Calculated properties

Q: What does G0W0@ωB97X-D3(BJ)//ωB97X-D3(BJ) give for gaseous Pt(CO)3(SMe2) (name: tricarbonyl(dimethyl sulfide)platinum) (remark: not checked against measurements)?
A: The ionization energy of occupied level 7, counted from the highest, degenerate levels grouped is 13.5 eV, the ionization energy of occupied level 8, counted from the highest, degenerate levels grouped is 15.0 eV, the ionization energy of occupied level 9, counted from the highest, degenerate levels grouped is 15.3 eV, the ionization energy of occupied level 10, counted from the highest, degenerate levels grouped is 15.5 eV, the ionization energy of occupied level 11, counted from the highest, degenerate levels grouped is 15.7 eV and the ionization energy of occupied level 12, counted from the highest, degenerate levels grouped is 15.9 eV.

Q: What does G0W0@ωB97X-D3(BJ)//ωB97X-D3(BJ) give for gaseous MoHF4 (name: tetrafluorohydridomolybdenum) (remark: not checked against measurements)?
A: The ionization energy of occupied level 7, counted from the highest, degenerate levels grouped is 15.4 eV, the ionization energy of occupied level 8, counted from the highest, degenerate levels grouped is 15.9 eV, the ionization energy of occupied level 9, counted from the highest, degenerate levels grouped is 16.6 eV, the ionization energy of occupied level 10, counted from the highest, degenerate levels grouped is 17.2 eV, the ionization energy of occupied level 11, counted from the highest, degenerate levels grouped is 17.7 eV and the ionization energy of occupied level 12, counted from the highest, degenerate levels grouped is 17.8 eV.

Q: What does G0W0@ωB97X-D3(BJ)//ωB97X-D3(BJ) give for gaseous RuEt(CO)2 (name: dicarbonyl(ethyl)ruthenium) (remark: not checked against measurements)?
A: The ionization energy of occupied level 7, counted from the highest, degenerate levels grouped is 9.2 eV, the ionization energy of occupied level 8, counted from the highest, degenerate levels grouped is 13.1 eV, the ionization energy of occupied level 9, counted from the highest, degenerate levels grouped is 13.7 eV, the ionization energy of occupied level 10, counted from the highest, degenerate levels grouped is 14.7 eV, the ionization energy of occupied level 11, counted from the highest, degenerate levels grouped is 15.3 eV and the ionization energy of occupied level 12, counted from the highest, degenerate levels grouped is 15.5 eV.

Q: What does G0W0@ωB97X-D3(BJ)//ωB97X-D3(BJ) give for gaseous Sn(allyl) (name: (allyl)tin) (remark: not checked against measurements)?
A: The ionization energy of occupied level 7, counted from the highest, degenerate levels grouped is 14.1 eV, the ionization energy of occupied level 8, counted from the highest, degenerate levels grouped is 14.5 eV, the ionization energy of occupied level 9, counted from the highest, degenerate levels grouped is 15.0 eV, the ionization energy of occupied level 10, counted from the highest, degenerate levels grouped is 16.5 eV, the ionization energy of occupied level 11, counted from the highest, degenerate levels grouped is 18.8 eV and the ionization energy of occupied level 12, counted from the highest, degenerate levels grouped is 21.9 eV.

Task: estimate the G0W0@ωB97X-D3(BJ)//ωB97X-D3(BJ) result for gaseous NbF3Cl2 (name: dichlorotrifluoroniobium) (remark: not checked against measurements).
Answer: ionization energy of occupied level 7, counted from the highest, degenerate levels grouped 15.1 eV, ionization energy of occupied level 8, counted from the highest, degenerate levels grouped 15.4 eV, ionization energy of occupied level 9, counted from the highest, degenerate levels grouped 16.5 eV, ionization energy of occupied level 10, counted from the highest, degenerate levels grouped 16.9 eV, ionization energy of occupied level 11, counted from the highest, degenerate levels grouped 17.2 eV and ionization energy of occupied level 12, counted from the highest, degenerate levels grouped 17.7 eV

Task: estimate the G0W0@ωB97X-D3(BJ)//ωB97X-D3(BJ) result for gaseous Ni(C2H4) (name: (ethylene)nickel) (remark: not checked against measurements).
Answer: ionization energy of occupied level 7, counted from the highest, degenerate levels grouped 14.3 eV, ionization energy of occupied level 8, counted from the highest, degenerate levels grouped 15.5 eV, ionization energy of occupied level 9, counted from the highest, degenerate levels grouped 19.1 eV and ionization energy of occupied level 10, counted from the highest, degenerate levels grouped 23.7 eV

Task: estimate the G0W0@ωB97X-D3(BJ)//ωB97X-D3(BJ) result for gaseous SeMeCl (name: chloro(methyl)selenium) (remark: not checked against measurements).
Answer: ionization energy of occupied level 7, counted from the highest, degenerate levels grouped 20.6 eV, ionization energy of occupied level 8, counted from the highest, degenerate levels grouped 23.9 eV and ionization energy of occupied level 9, counted from the highest, degenerate levels grouped 26.0 eV

Q: What does G0W0@ωB97X-D3(BJ)//ωB97X-D3(BJ) give for gaseous TiCl3(OAc) (name: (acetato)trichlorotitanium) (remark: not checked against measurements)?
A: The ionization energy of occupied level 7, counted from the highest, degenerate levels grouped is 12.9 eV, the ionization energy of occupied level 8, counted from the highest, degenerate levels grouped is 13.1 eV, the ionization energy of occupied level 9, counted from the highest, degenerate levels grouped is 13.3 eV, the ionization energy of occupied level 10, counted from the highest, degenerate levels grouped is 13.7 eV, the ionization energy of occupied level 11, counted from the highest, degenerate levels grouped is 15.0 eV and the ionization energy of occupied level 12, counted from the highest, degenerate levels grouped is 15.5 eV.

Task: estimate the G0W0@ωB97X-D3(BJ)//ωB97X-D3(BJ) result for gaseous Ru(Me-amd) (name: (N,N'-dimethylacetamidinato)ruthenium) (remark: not checked against measurements; a ground state's spin is unsure).
Answer: ionization energy of occupied level 7, counted from the highest, degenerate levels grouped 8.6 eV, ionization energy of occupied level 8, counted from the highest, degenerate levels grouped 9.2 eV, ionization energy of occupied level 9, counted from the highest, degenerate levels grouped 9.7 eV, ionization energy of occupied level 10, counted from the highest, degenerate levels grouped 10.0 eV, ionization energy of occupied level 11, counted from the highest, degenerate levels grouped 10.5 eV and ionization energy of occupied level 12, counted from the highest, degenerate levels grouped 11.1 eV

Q: What does G0W0@ωB97X-D3(BJ)//ωB97X-D3(BJ) give for gaseous Ta(CF3)F4 (name: tetrafluoro(trifluoromethyl)tantalum) (remark: not checked against measurements)?
A: The ionization energy of occupied level 7, counted from the highest, degenerate levels grouped is 17.4 eV, the ionization energy of occupied level 8, counted from the highest, degenerate levels grouped is 17.9 eV, the ionization energy of occupied level 9, counted from the highest, degenerate levels grouped is 18.2 eV, the ionization energy of occupied level 10, counted from the highest, degenerate levels grouped is 19.8 eV, the ionization energy of occupied level 11, counted from the highest, degenerate levels grouped is 20.7 eV and the ionization energy of occupied level 12, counted from the highest, degenerate levels grouped is 23.9 eV.

Q: What does G0W0@ωB97X-D3(BJ)//ωB97X-D3(BJ) give for gaseous SiH2(nPr) (name: dihydrido(propyl)silicon) (remark: not checked against measurements)?
A: The ionization energy of occupied level 7, counted from the highest, degenerate levels grouped is 12.5 eV, the ionization energy of occupied level 8, counted from the highest, degenerate levels grouped is 13.7 eV, the ionization energy of occupied level 9, counted from the highest, degenerate levels grouped is 14.0 eV, the ionization energy of occupied level 10, counted from the highest, degenerate levels grouped is 14.8 eV, the ionization energy of occupied level 11, counted from the highest, degenerate levels grouped is 16.1 eV and the ionization energy of occupied level 12, counted from the highest, degenerate levels grouped is 16.7 eV.

Task: estimate the G0W0@ωB97X-D3(BJ)//ωB97X-D3(BJ) result for gaseous Si(vinyl)Cl3 (name: trichloro(vinyl)silane).
Answer: ionization energy of occupied level 7, counted from the highest, degenerate levels grouped 14.6 eV, ionization energy of occupied level 8, counted from the highest, degenerate levels grouped 14.7 eV, ionization energy of occupied level 9, counted from the highest, degenerate levels grouped 15.3 eV, ionization energy of occupied level 10, counted from the highest, degenerate levels grouped 16.5 eV, ionization energy of occupied level 11, counted from the highest, degenerate levels grouped 17.8 eV and ionization energy of occupied level 12, counted from the highest, degenerate levels grouped 20.0 eV

Task: estimate the G0W0@ωB97X-D3(BJ)//ωB97X-D3(BJ) result for gaseous AlHI (name: hydridoiodoaluminium) (remark: not checked against measurements).
Answer: ionization energy of occupied level 7, counted from the highest, degenerate levels grouped 14.3 eV and ionization energy of occupied level 8, counted from the highest, degenerate levels grouped 21.1 eV

Task: estimate the G0W0@ωB97X-D3(BJ)//ωB97X-D3(BJ) result for gaseous WO2H2 (name: dihydridodioxotungsten) (remark: not checked against measurements).
Answer: ionization energy of occupied level 7, counted from the highest, degenerate levels grouped 14.5 eV, ionization energy of occupied level 8, counted from the highest, degenerate levels grouped 15.0 eV and ionization energy of occupied level 9, counted from the highest, degenerate levels grouped 28.9 eV

Q: What does G0W0@ωB97X-D3(BJ)//ωB97X-D3(BJ) give for gaseous CrF5 (name: chromium pentafluoride) (remark: not checked against measurements)?
A: The ionization energy of occupied level 7, counted from the highest, degenerate levels grouped is 17.1 eV, the ionization energy of occupied level 8, counted from the highest, degenerate levels grouped is 17.7 eV, the ionization energy of occupied level 9, counted from the highest, degenerate levels grouped is 18.4 eV, the ionization energy of occupied level 10, counted from the highest, degenerate levels grouped is 18.4 eV, the ionization energy of occupied level 11, counted from the highest, degenerate levels grouped is 18.7 eV and the ionization energy of occupied level 12, counted from the highest, degenerate levels grouped is 18.9 eV.

Task: estimate the G0W0@ωB97X-D3(BJ)//ωB97X-D3(BJ) result for gaseous Nb(OH)4 (name: tetrahydroxoniobium) (remark: not checked against measurements).
Answer: ionization energy of occupied level 7, counted from the highest, degenerate levels grouped 13.1 eV, ionization energy of occupied level 8, counted from the highest, degenerate levels grouped 16.0 eV, ionization energy of occupied level 9, counted from the highest, degenerate levels grouped 17.1 eV and ionization energy of occupied level 10, counted from the highest, degenerate levels grouped 30.1 eV

Task: estimate the G0W0@ωB97X-D3(BJ)//ωB97X-D3(BJ) result for gaseous Sc(OEt)3 (name: triethoxoscandium) (remark: not checked against measurements).
Answer: ionization energy of occupied level 7, counted from the highest, degenerate levels grouped 15.2 eV, ionization energy of occupied level 8, counted from the highest, degenerate levels grouped 15.5 eV, ionization energy of occupied level 9, counted from the highest, degenerate levels grouped 15.8 eV, ionization energy of occupied level 10, counted from the highest, degenerate levels grouped 19.8 eV, ionization energy of occupied level 11, counted from the highest, degenerate levels grouped 20.0 eV and ionization energy of occupied level 12, counted from the highest, degenerate levels grouped 23.5 eV

Task: estimate the G0W0@ωB97X-D3(BJ)//ωB97X-D3(BJ) result for gaseous TaCl4(O2CH) (name: tetrachloro(formato)tantalum) (remark: not checked against measurements).
Answer: ionization energy of occupied level 7, counted from the highest, degenerate levels grouped 13.3 eV, ionization energy of occupied level 8, counted from the highest, degenerate levels grouped 13.4 eV, ionization energy of occupied level 9, counted from the highest, degenerate levels grouped 13.4 eV, ionization energy of occupied level 10, counted from the highest, degenerate levels grouped 14.0 eV, ionization energy of occupied level 11, counted from the highest, degenerate levels grouped 14.3 eV and ionization energy of occupied level 12, counted from the highest, degenerate levels grouped 14.4 eV

Q: What does G0W0@ωB97X-D3(BJ)//ωB97X-D3(BJ) give for gaseous Zr(NH2)4 (name: tetraamidozirconium) (remark: not checked against measurements)?
A: The ionization energy of occupied level 7, counted from the highest, degenerate levels grouped is 25.2 eV and the ionization energy of occupied level 8, counted from the highest, degenerate levels grouped is 36.3 eV.

Task: estimate the G0W0@ωB97X-D3(BJ)//ωB97X-D3(BJ) result for gaseous HfCl2(OMe) (name: dichloro(methoxo)hafnium) (remark: not checked against measurements).
Answer: ionization energy of occupied level 7, counted from the highest, degenerate levels grouped 12.8 eV, ionization energy of occupied level 8, counted from the highest, degenerate levels grouped 13.3 eV, ionization energy of occupied level 9, counted from the highest, degenerate levels grouped 16.2 eV, ionization energy of occupied level 10, counted from the highest, degenerate levels grouped 16.3 eV, ionization energy of occupied level 11, counted from the highest, degenerate levels grouped 22.7 eV and ionization energy of occupied level 12, counted from the highest, degenerate levels grouped 24.4 eV

Task: estimate the G0W0@ωB97X-D3(BJ)//ωB97X-D3(BJ) result for gaseous Mo(allyl)3 (name: tris(allyl)molybdenum) (remark: not checked against measurements).
Answer: ionization energy of occupied level 7, counted from the highest, degenerate levels grouped 9.2 eV, ionization energy of occupied level 8, counted from the highest, degenerate levels grouped 10.1 eV, ionization energy of occupied level 9, counted from the highest, degenerate levels grouped 10.6 eV, ionization energy of occupied level 10, counted from the highest, degenerate levels grouped 12.1 eV, ionization energy of occupied level 11, counted from the highest, degenerate levels grouped 12.8 eV and ionization energy of occupied level 12, counted from the highest, degenerate levels grouped 13.0 eV

Q: What does G0W0@ωB97X-D3(BJ)//ωB97X-D3(BJ) give for gaseous SnMe2(CF3) (name: dimethyl(trifluoromethyl)tin) (remark: not checked against measurements)?
A: The ionization energy of occupied level 7, counted from the highest, degenerate levels grouped is 14.5 eV, the ionization energy of occupied level 8, counted from the highest, degenerate levels grouped is 14.6 eV, the ionization energy of occupied level 9, counted from the highest, degenerate levels grouped is 14.6 eV, the ionization energy of occupied level 10, counted from the highest, degenerate levels grouped is 14.7 eV, the ionization energy of occupied level 11, counted from the highest, degenerate levels grouped is 15.1 eV and the ionization energy of occupied level 12, counted from the highest, degenerate levels grouped is 15.2 eV.

Q: What does G0W0@ωB97X-D3(BJ)//ωB97X-D3(BJ) give for gaseous OsOF (name: fluorooxoosmium) (remark: not checked against measurements)?
A: The ionization energy of occupied level 7, counted from the highest, degenerate levels grouped is 17.7 eV, the ionization energy of occupied level 8, counted from the highest, degenerate levels grouped is 30.2 eV and the ionization energy of occupied level 9, counted from the highest, degenerate levels grouped is 36.7 eV.

Task: estimate the G0W0@ωB97X-D3(BJ)//ωB97X-D3(BJ) result for gaseous S(OH)(OEt) (name: ethoxo(hydroxo)sulfur).
Answer: ionization energy of occupied level 7, counted from the highest, degenerate levels grouped 14.7 eV, ionization energy of occupied level 8, counted from the highest, degenerate levels grouped 15.1 eV, ionization energy of occupied level 9, counted from the highest, degenerate levels grouped 16.0 eV, ionization energy of occupied level 10, counted from the highest, degenerate levels grouped 16.7 eV and ionization energy of occupied level 11, counted from the highest, degenerate levels grouped 18.1 eV